Computed values

* polar orthorhombic (Pca21) Hf0.5Zr0.5O2 with Eu on 18.8% of the cation sites and compensating vacancies on 4.69% of the O sites, stress-free, one quasi-random Hf13Zr13Eu6O61 cell: r²SCAN (remark: the polar phase is strongly distorted; a more distorted form of the stress-free polar phase is lower) mean static permittivity (at fixed strain) 25.7, static permittivity along the long axis a (at fixed strain) 21.8, static permittivity along b (at fixed strain) 25.2, static permittivity along the polar axis c (at fixed strain) 30.2
* polar orthorhombic (Pca21) Hf0.5Zr0.5O2 with Y on 6.25% of the cation sites, Ce on 3.12% of the cation sites and compensating vacancies on 1.56% of the O sites, stress-free, one quasi-random Zr15Hf14Y2CeO63 cell: r2SCAN+rVV10 mean static permittivity (at fixed strain) 23.6, static permittivity along the long axis a (at fixed strain) 20.6, static permittivity along b (at fixed strain) 24.7, static permittivity along the polar axis c (at fixed strain) 25.6
* monoclinic (P21/c) Hf0.5Zr0.5O2 with Ga on 6.25% of the cation sites and F on 3.12% of the anion sites, stress-free, one quasi-random Hf15Zr15Ga2O62F2 cell: r²SCAN mean static permittivity (at fixed strain) 18.4, lowest principal static permittivity (at fixed strain) 15.4, middle principal static permittivity (at fixed strain) 19.5, highest principal static permittivity (at fixed strain) 20.4
* rutile-phase TiO$_{2}$, epitaxial (111) film retaining 50% of the pseudomorphic strain on RuO$_{2}$, space group C2/m, indexed on the ideal rutile cell with a ≤ b, monodomain, fixed strain, T = 0 K: PBEsol (remark: the same calculation in r2SCAN+rVV10 missed its lab check; undoped rutile TiO2 comes out much too soft) mean static permittivity 300, static permittivity normal to the film 381, static permittivity along a 174, static permittivity along b 174, static permittivity along c 550
* rutile TiO$_{2}$ with 1 Ti replaced by Al and 1 O by F in a supercell of 8 formula units, lowest-energy configuration found, (001) film under +2% biaxial strain, space group Cm, ideal rutile axes with a ≤ b, single domain at 0 K and constant strain: r2SCAN+rVV10 with PBEsol's Born charges and ε∞ (remark: this method missed its lab check; the cell is polar, so this may be a frozen ferroelectric's response; undoped rutile TiO2 comes out much too soft) mean static permittivity 110, static permittivity normal to the film 148, static permittivity along a 90.3, static permittivity along b 90.3, static permittivity along c 148
* P21/c HfO$_{2}$ co-doped with 6.25% V on the cation sublattice and 3.12% N on the anion sublattice, 0 GPa, Hf$_{30}$V$_{2}$O$_{62}$N$_{2}$ quasirandom supercell, single configuration: r2SCAN+rVV10 mean static permittivity (at fixed strain) 18.3, lowest principal static permittivity (at fixed strain) 15.5, middle principal static permittivity (at fixed strain) 19.5, highest principal static permittivity (at fixed strain) 19.8
* Ce-doped monoclinic HfO$_{2}$ (P21/c) with 6.25% of cation sites substituted, film constrained in plane to the (001) net of the polar phase, biaxially strained by +2%, own lowest-energy orientation, alloy modeled by one Hf$_{30}$Ce$_{2}$O$_{64}$ SQS: LDA (remark: not checked against measurements) mean static permittivity (at fixed strain) 18.2, static permittivity normal to the film (at fixed strain, with its long axis in the film's plane and its twofold axis in the film's plane) 20.9, mean optical permittivity 5.11, lowest principal static permittivity (at fixed strain) 15.4, middle principal static permittivity (at fixed strain) 18.4, highest principal static permittivity (at fixed strain) 20.9
* Hf$_{0.5}$Zr$_{0.5}$O$_{2}$ (polar orthorhombic, No. 29) doped with Sc and Ta on 12.5% and 12.5% of the cation sites respectively, 0 GPa, Hf$_{12}$Zr$_{12}$Sc$_{4}$Ta$_{4}$O$_{64}$ quasirandom supercell, single configuration: PBEsol mean static permittivity (at fixed strain) 25.1, static permittivity along the long axis a (at fixed strain) 22.2, static permittivity along b (at fixed strain) 27.6, static permittivity along the polar axis c (at fixed strain) 25.4
* Hf-alloyed SrTiO$_{3}$ perovskite with 6 Hf on the Ti sublattice per 8 formula units, one SQS supercell relaxed to zero stress, P21 symmetry, a$_{pc}$ ≤ b$_{pc}$ ≤ c$_{pc}$, monodomain, fixed-strain response at T = 0 K: LDA (remark: the same calculation in r2SCAN+rVV10 missed its lab check; the cell is polar, so this may be a frozen ferroelectric's response; omits the quantum motion that keeps real SrTiO3 non-polar) mean static permittivity 38.2, static permittivity along a 44.0, static permittivity along b 39.3, static permittivity along c 31.3
* aluminum and gallium co-doped monoclinic Hf$_{0.5}$Zr$_{0.5}$O$_{2}$ (P21/c) on 3.12% and 3.12% of cation sites respectively, with 1.56% of O sites vacant for charge compensation, 0 GPa, Hf$_{15}$Zr$_{15}$AlGaO$_{63}$ quasirandom supercell, single configuration: r2SCAN+rVV10 mean static permittivity (at fixed strain) 18.3, lowest principal static permittivity (at fixed strain) 15.3, middle principal static permittivity (at fixed strain) 19.1, highest principal static permittivity (at fixed strain) 20.5
* rutile TiO$_{2}$ supercell (8 formula units) with 2 In and 2 Sb substituting for Ti atoms, lowest-energy ordering found, stress-free Cm structure, ideal rutile setting with a ≤ b, clamped single-domain response at 0 K: PBEsol (remark: the same calculation in r2SCAN+rVV10 missed its lab check; a very soft mode makes the permittivity uncertain along one axis; functionals disagree over twofold along one direction; functionals disagree on whether it's polar; the cell is polar, so this may be a frozen ferroelectric's response; undoped rutile TiO2 comes out much too soft) mean static permittivity 108, static permittivity along a 23.9, static permittivity along b 23.9, static permittivity along c 276
* Sr-doped monoclinic Hf$_{0.5}$Zr$_{0.5}$O$_{2}$ (P21/c) with Sr on 3.12% of cation sites and charge-compensating vacancies on 1.56% of O sites, film constrained in plane to the (001) net of the polar phase, biaxially strained by -3%, own lowest-energy orientation, alloy modeled by one Zr$_{16}$Hf$_{15}$SrO$_{63}$ SQS: PBEsol (remark: not checked against measurements) mean static permittivity (at fixed strain) 18.5, static permittivity normal to the film (at fixed strain, with its long axis along the film's normal and its twofold axis in the film's plane) 16.0, mean optical permittivity 5.14, lowest principal static permittivity (at fixed strain) 15.7, middle principal static permittivity (at fixed strain) 19.4, highest principal static permittivity (at fixed strain) 20.3
* TiO$_{2}$:Al,H (rutile, 1 Al_Ti + 1 H_i in 8 f.u.), lowest-energy config. found, film: (110), biaxial strain: -2%, SG P1, axes: ideal rutile with a ≤ b, single domain, const. strain, T = 0 K: PBEsol (remark: the same calculation in r2SCAN+rVV10 missed its lab check; the cell is polar, so this may be a frozen ferroelectric's response; undoped rutile TiO2 comes out much too soft) mean static permittivity 54.2, static permittivity normal to the film 59.1, static permittivity along a 47.2, static permittivity along b 56.4, static permittivity along c 59.0
* Cr-doped monoclinic Hf$_{0.5}$Zr$_{0.5}$O$_{2}$ (P21/c) with Cr on 6.25% of cation sites and charge-compensating vacancies on 1.56% of O sites, 0 GPa, Hf$_{15}$Zr$_{15}$Cr$_{2}$O$_{63}$ quasirandom supercell, single configuration: LDA mean static permittivity (at fixed strain) 18.3, lowest principal static permittivity (at fixed strain) 15.4, middle principal static permittivity (at fixed strain) 18.9, highest principal static permittivity (at fixed strain) 20.6
* rock-salt MgO with 8 Ca for Mg in 16 formula units, one quasi-random cell, stress-free, space group P1, pseudocubic axes a ≤ b ≤ c, single domain at 0 K and fixed strain: LDA (remark: the same calculation in r2SCAN+rVV10 missed its lab check; r2SCAN+rVV10 misses the rise in permittivity seen in real (Be,Mg)O films) mean static permittivity 21.5, static permittivity along a 23.7, static permittivity along b 19.9, static permittivity along c 20.8
* yttrium and silicon co-doped monoclinic HfO$_{2}$ (P21/c) on 6.25% and 3.12% of cation sites respectively, with 1.56% of O sites vacant for charge compensation, 0 GPa, Hf$_{29}$Y$_{2}$SiO$_{63}$ quasirandom supercell, single configuration: r2SCAN+rVV10 mean static permittivity (at fixed strain) 17.1, lowest principal static permittivity (at fixed strain) 14.6, middle principal static permittivity (at fixed strain) 17.3, highest principal static permittivity (at fixed strain) 19.5